Simulation summary

SnSSe (space group P3m1), constrained to the GeSSe lattice by MACE-MPA-0+D3(BJ) (machine-learned potential) => modulus of rigidity (Hill average) 25.77 GPa, Hill Young's modulus EH 68.22 GPa, stiffness matrix element C11 176.2 GPa, stiffness matrix element C12 88.20 GPa, stiffness matrix element C13 20.48 GPa, stiffness matrix element C33 67.64 GPa
lead hafnium niobium oxide (Pb2HfNbO6) (space group P4/mmm) by AM05+U => N(E) within ~0.2 eV of EF 0.355 states/eV per atom
HgIn intermetallic (space group R-3m) by r2SCAN+D3(BJ) => N(E) within ~0.2 eV of EF 0.420 states/eV per atom, mean Fermi speed 12.26 10⁵ m/s
AgAlSSe (space group R3m), -1.5% isotropic strain within the (0001) plane by r2SCAN+D3(BJ) => average volume per atom 23 Å^3/atom